Crystal & Symmetry & System & Method & Remark & Result \\
\hline
ordered CBr$_{0.5}$Cl$_{0.5}$ & C2/c, no. 15 & - & rev-vdW-DF2 & - & directional harmonic mean hole mass ⟨1/m$_h$*⟩⁻¹ 2.131 m₀ \\
Cu$_2$PdCo$_2$ & C2/m, no. 12 & magnetic moments in a 120° spiral & AM05 & - & magnetization M 0.00 μB per atom \\
Bi$_2$CuO$_6$ & C2, no. 5 & - & LDA & doubtful: it includes the strain energy of another functional's geometry & E$_{form}$ -0.83 eV/atom \\
Co$_4$TaGe$_6$ & I$\bar{4}$2m, no. 121 & - & r2SCAN & - & calculated band gap 0.00 eV \\
Ge$_2$Sn$_4$Se$_5$Te & P3m1, no. 156 & under +3% shear between [1$\bar{1}$00] and [11$\bar{2}$0] & PET-OMat-S (machine-learned potential) & - & strain energy E$_s$ 1.805 meV/atom; τ$_{shear}$ 0.710 GPa \\
Zn$_4$CdMgSe$_6$ & P3m1, no. 156 & uniaxial [1$\bar{1}$00] strain of -2.25%, laterally clamped & MS-PBEl & - & directional harmonic mean hole mass ⟨1/m$_h$*⟩⁻¹ 0.428 m₀ \\
Cu$_2$V & Immm, no. 71 & - & PBEsol & - & aggregate shear-wave velocity V$_S$ 2.490 km/s; θ$_D$^el 366.8 K \\
TaHf & Pm$\bar{3}$m, no. 221 & - & HSEsol & without LO-TO splitting & maximum zone-center phonon frequency (no LO-TO splitting) 137 1/cm \\